According to r2SCAN, an O atom (bonded to 1 In, 1 Ga and 2 Zn; 3.69 Å from the defect) at an O vacancy (charge +2; the missing O was bonded to 1 Ga and 2 Zn; nearest metals Zn at 2.6 Å, Zn at 2.8 Å, Zn at 2.9 Å, Ga at 2.9 Å and Ga at 3.5 Å) in InGaZnO$_4$ with an amorphous structure (remark: such values missed their lab check; a learned potential made the glass) has an electric quadrupole coupling constant C_Q of the O-17 nucleus of 3.69 MHz and an electric field gradient asymmetry parameter of 0.53.